{"formula": "tetragonal F6FeGaLi", "sg": "P4_2nm, No. 102", "xc": "r2SCAN+U", "2p orbital population per F atom (occupied states)": 5.7, "occupied F 2p band center relative to the valence band maximum [eV]": -5.23}
{"formula": "cubic rubidium borohydride", "sg": "F-43m, No. 216", "xc": "r²SCAN", "4p orbital population per Rb atom (occupied states)": 6.0, "occupied Rb 4p band center relative to the valence band maximum [eV]": -8.02, "2p orbital population per B atom (occupied states)": 2.9, "occupied B 2p band center relative to the valence band maximum [eV]": -0.35, "1s orbital population per H atom (occupied states)": 1.0, "occupied H 1s band center relative to the valence band maximum [eV]": -1.53}
{"formula": "CuPtSbS2", "sg": "Cmc21", "xc": "r²SCAN", "V_zz(Cu) [×10²¹ V/m²]": 1.97, "copper electric field gradient (EFG) asymmetry parameter": 0.74, "absolute value of the nuclear quadrupole coupling constant of copper [MHz]": 10.5, "Cu NQR frequency ν_NQR (highest line) [MHz]": 5.71, "V_zz(Sb) [×10²¹ V/m²]": 24.2, "antimony electric field gradient (EFG) asymmetry parameter": 0.11}
{"formula": "BaCeAlS4", "sg": "P21/m", "xc": "r2SCAN+rVV10", "theoretical E_g^dir [eV]": 1.00}
{"formula": "tetragonal Bi4Hf5", "sg": "I4/m, No. 87", "xc": "r2SCAN+rVV10", "magnetization M [μB per atom]": 0.21}
{"formula": "monoclinic Cl6H2Sb", "sg": "C2/c, No. 15", "xc": "r2SCAN+rVV10", "average atomic basin volume of antimony from Bader analysis [Å³]": 15.9, "average atomic basin volume of hydrogen from Bader analysis [Å³]": 4.2, "average atomic basin volume of chlorine from Bader analysis [Å³]": 31.3}
{"formula": "hexagonal MgPRh", "sg": "P-62m, No. 189", "xc": "r²SCAN", "modulus of rigidity [GPa]": 69.7, "Young's modulus (Y) [GPa]": 181, "Poisson's ratio (μ)": 0.30, "ρ_calc [g/cc]": 6.02, "inverse volume compressibility [GPa]": 150, "elastic anisotropy index Aᵁ": 0.34}
{"formula": "monoclinic Cl8Fe2Fr3", "sg": "C2/m, No. 12", "xc": "HSE06", "theoretical band gap in one spin channel [eV]": 6.00}
{"formula": "orthorhombic Pb2Se3Sr", "sg": "Immm, No. 71", "xc": "HSE06", "theoretical E_g^dir [eV]": 1.91, "theoretical SOC-corrected band gap [eV]": 1.11, "theoretical smallest same-k valence-to-conduction gap with SOC [eV]": 1.11}
{"formula": "MnNi4Zn5", "sg": "P4/mmm", "xc": "r²SCAN", "bulk modulus B [GPa]": 139}
{"formula": "Al11O15N", "sg": "P1", "xc": "r²SCAN", "modulus of rigidity [GPa]": 128, "Young's modulus (Y) [GPa]": 322, "Poisson's ratio (μ)": 0.26, "ρ_calc [g/cc]": 3.69, "inverse volume compressibility [GPa]": 219, "elastic anisotropy index Aᵁ": 0.77}
{"formula": "orthorhombic O4PaSr2", "sg": "Pbam, No. 55", "xc": "r²SCAN", "average atomic basin volume of strontium from Bader analysis [Å³]": 17.3, "average atomic basin volume of protactinium from Bader analysis [Å³]": 17.9, "average atomic basin volume of oxygen from Bader analysis [Å³]": 15.9}
{"formula": "FeGeS", "sg": "P21/c", "xc": "HSE06", "theoretical band gap [eV]": 1.45}
{"formula": "monoclinic HfRb3S6Y2", "sg": "C2/m, No. 12", "xc": "r2SCAN+rVV10", "ε_2^inter(0.5 eV)": 1.4, "ε_2^inter(0.75 eV)": 0.26, "ε_2^inter(1 eV)": 0.04, "ε_2^inter(1.25 eV)": 0.06, "ε_2^inter(1.5 eV)": 0.15, "ε_2^inter(2 eV)": 1.1}
{"formula": "hexagonal Cu3LaZn2", "sg": "P6/mmm, No. 191", "xc": "r²SCAN", "unscreened free-electron (Drude) plasma energy [eV]": 5.14, "minimum unscreened plasma energy over polarizations [eV]": 4.09, "lowest plasmon energy [eV]": 12.23, "plasmonic quality factor −ε_1/ε_2 at 633 nm": 1.0, "absorptance averaged over the solar spectrum in the opaque limit [%]": 30, "daylight transmittance of a 10 nm film [%]": 40}
{"formula": "rhombohedral gallium antimonide", "sg": "R-3m, No. 166", "xc": "r2SCAN + SOC", "r2SCAN gap with SOC [eV]": 0.07, "expt.": "GaSb (sphalerite, F-43m): band gap 0.72 eV (at Γ)"}